Simulation summary

boron arsenide (BAs), two-dimensional crystal by GGA-PBE → ionisation energy 4.88 eV